Formula  Space group  Method  Remark  Calculated direct–fundamental bandgap difference (TASK) [eV]
monoclinic tritin tetroxide  No. 14  TASK  -  0.07
monoclinic F1 O3 Tb1 Ti1  No. 12  TASK  4f levels left out  0.12
Rb2Cd3O4  Cm  TASK  -  0.00
orthorhombic strontium digermanide  No. 62  TASK  -  0.24
triclinic As1 Se1 Si1  No. 2  TASK  -  0.47
rhombohedral ordered Ba<sub>0.75</sub>Ca<sub>0.25</sub>O  No. 167  TASK  -  0.00
trigonal Al2 C1 S1  No. 164  TASK  -  0.65
LuAsO4  I41/amd  TASK  -  0.03
trigonal In2 Mg2 S4 Se1  No. 164  TASK  -  0.00
Li4TiO4  Cmcm  TASK  -  0.00
orthorhombic Ag2 Ge1 S2 Te1  No. 36  TASK  -  0.00
rhombohedral Sc<sub>3</sub>InS<sub>6</sub> (scandium indium sulfide)  No. 146  TASK  -  0.39
Sr3TiNb4O15  Pc  TASK  -  0.49
1T-tin diselenide  -  TASK  -  0.55
tetragonal ReAlGe (rhenium aluminum germanide)  No. 129  TASK  -  0.63
orthorhombic As1 In3 S1 Se2  No. 31  TASK  -  0.00
rhombohedral Mg<sub>3</sub>Al<sub>2</sub>Se<sub>6</sub> (magnesium aluminum selenide)  No. 146  TASK  -  0.01
AgCuAl2Se4  I-42m  TASK  -  0.00
monoclinic Ca<sub>2</sub>ZnSe<sub>3</sub> (calcium zinc selenide)  No. 9  TASK  -  0.35
rhombohedral Ga4 Hg1 Sb4 Te1  No. 160  TASK  -  0.00
monoclinic Sn<sub>2</sub>Te<sub>5</sub> (tin telluride)  No. 12  TASK  -  0.22
RbSr2Nb3O10  P4/mmm  TASK  -  0.32
trigonal CaBe<sub>2</sub>P<sub>2</sub> (calcium beryllium phosphide)  No. 164  TASK  -  0.93
rhombohedral ScInS<sub>3</sub> (scandium indium sulfide)  No. 161  TASK  -  0.11